First-principles data

crystal	symmetry	system	theory	remark	result	experiment
WMoS2Se2	P3m1	at 2 GPa	PBE+D3(BJ)	-	direction-averaged hole mass mh (harmonic mean) 0.714 m_e	-
NbZrPbNaO6	F-43m, no. 216	-	GGA-PBE	doubtful	direction-averaged hole mass mh (harmonic mean) 1.680 m_e	-
SnZrBa2O6	P4/mmm, no. 123	-	GGA-PBEsol	doubtful	direction-averaged hole mass mh (harmonic mean) 1.152 m_e	-
SnCoNa2O4	C2/m, no. 12	(001) plane strained biaxially by -1%	r²SCAN	doubtful	direction-averaged hole mass mh (harmonic mean) 5.844 m_e	-
gamma-Ge3N4	-	ε_[110] = +2%, uniaxial	GGA-PBE	doubtful	direction-averaged hole mass mh (harmonic mean) 0.919 m_e	-
InI	Pm-3m, no. 221	-	GGA-PBE	-	direction-averaged hole mass mh (harmonic mean) 0.264 m_e; polycrystalline shear modulus in the Voigt-Reuss-Hill approximation 6.13 GPa; E_Hill 16.47 GPa; c11 30.83 GPa; c12 11.08 GPa	-
bixbyite Al2O3	Ia-3	-	GGA-PBEsol	doubtful	direction-averaged hole mass mh (harmonic mean) 3.056 m_e	-
AlScY2O6	I4/m, no. 87	-	GGA-PBEsol	doubtful	direction-averaged hole mass mh (harmonic mean) 1.050 m_e	-
Y2O3	P2_1/m, no. 11	(010) biaxial strain, ε∥ = +1.5%, ε⊥ = 0	GLLB-SC	-	direction-averaged hole mass mh (harmonic mean) 1.442 m_e	-
CsSrCl3	Cm	-0.75% uniaxial strain along [100]	optB88-vdW	doubtful	direction-averaged hole mass mh (harmonic mean) 2.109 m_e; ΔE vs. the undeformed cell 0.148 meV per atom; uniaxial stress (+ tensile, − compressive) -0.179 GPa	-
Al3As2Sb	Cm, no. 8	constrained to the Ga3As2Sb lattice	GGA-PBE	-	direction-averaged hole mass mh (harmonic mean) 0.205 m_e	-
CdZnO2	R-3m	on the lattice of MgZnO2	GGA-PBEsol	-	direction-averaged hole mass mh (harmonic mean) 0.668 m_e	-
ordered AlP0.25As0.75	Amm2, no. 38	-	GGA-PBE	-	direction-averaged hole mass mh (harmonic mean) 0.253 m_e	-
NbTaNa2S6	R3, no. 146	-	GGA-PBE	-	direction-averaged hole mass mh (harmonic mean) 0.931 m_e	-
Sn3CdO4	P4mm, no. 99	-	r²SCAN+rVV10	doubtful	direction-averaged hole mass mh (harmonic mean) 0.865 m_e	-
anosovite-type Ta3N5	-	(001) plane strained biaxially by -1.2%	DFT-LDA	-	direction-averaged hole mass mh (harmonic mean) 0.513 m_e	-
wurtzite AlSb	-	(0001) plane strained biaxially by +0.75%	optB88-vdW	-	direction-averaged hole mass mh (harmonic mean) 0.198 m_e; ΔE vs. the undeformed cell 1.188 meV per atom; average in-plane normal stress (+ tensile, − compressive) 0.839 GPa	unstrained AlSb (F-43m): hole mass = 0.4 m_e (mean value)
ordered Hf0.5Zr0.5O2	Pmmn, no. 59	(001) plane strained biaxially by +2%	GGA-PBEsol	doubtful	direction-averaged hole mass mh (harmonic mean) 1.378 m_e	-
TiSiO4	C2	-	GGA-PBEsol	doubtful	direction-averaged hole mass mh (harmonic mean) 1.660 m_e	-
HfMgSi2O7	C2, no. 5	(010) plane strained biaxially by +1.2%	GGA-PBEsol	doubtful	direction-averaged hole mass mh (harmonic mean) 2.442 m_e	-
fluorite CaF2	-	-	r²SCAN+D3(BJ)	-	direction-averaged hole mass mh (harmonic mean) 1.958 m_e	-
CsCl-type AuCs	-	-	GGA-PBEsol	-	direction-averaged hole mass mh (harmonic mean) 0.138 m_e	-
ordered Si2.5Ge0.5P4	Cc, no. 9	-	WC	doubtful	direction-averaged hole mass mh (harmonic mean) 1.710 m_e	-
perovskite CrYO3	-	(100) biaxial strain, ε∥ = +2%, ε⊥ = 0	r²SCAN	not the ground state	direction-averaged hole mass mh (harmonic mean) 2.709 m_e; maximum local spin moment 2.844 Bohr magnetons; ΔE vs. the undeformed cell 11.61 meV per atom; average in-plane normal stress (+ tensile, − compressive) 8.468 GPa	unstrained CrYO3 (orthorhombic perovskite, Pnma): ordered moment = 3 μB (for Cr, neutron diffraction)
Cu2AlGaO4	P-3m1	-	GGA-PBE	doubtful	direction-averaged hole mass mh (harmonic mean) 4.095 m_e	-
CaS	Fm-3m, no. 225	constrained to the CaSe lattice	GGA-PBEsol	-	direction-averaged hole mass mh (harmonic mean) 0.527 m_e	-
zinc-blende AlAs	F-43m, no. 216	ε_[001] = +2.4%, uniaxial	PBE+D3(BJ)	-	direction-averaged hole mass mh (harmonic mean) 0.242 m_e; ΔE vs. the undeformed cell 3.137 meV per atom; uniaxial stress (+ tensile, − compressive) 1.877 GPa	-
Sn2CdZn3O8	Pm, no. 6	ε_[001] = -3.6%, uniaxial	AM05	-	direction-averaged hole mass mh (harmonic mean) 1.350 m_e	-
alpha-MoO3	Pnma	+3.6% shear strain between [010] and [100]	rev-vdW-DF2	-	direction-averaged hole mass mh (harmonic mean) 1.656 m_e; ΔE vs. the undeformed cell 2.016 meV per atom; tangential stress 1.390 GPa	-
ZnSnO2	P4mm	-	PBE+D3(BJ)	doubtful	direction-averaged hole mass mh (harmonic mean) 1.014 m_e	-
WPb3O5BrCl	Cmcm, no. 63	(010) biaxial strain, ε∥ = -3%, ε⊥ = 0	GGA-PBE	-	direction-averaged hole mass mh (harmonic mean) 0.799 m_e; ΔE vs. the undeformed cell 15.49 meV per atom; average in-plane normal stress (+ tensile, − compressive) -4.465 GPa	-
CdZnP2S6	C2	-2% biaxial strain in the (001) plane	PBE+D3(BJ)	-	direction-averaged hole mass mh (harmonic mean) 0.784 m_e; ΔE vs. the undeformed cell 7.902 meV per atom; average in-plane normal stress (+ tensile, − compressive) -3.035 GPa	-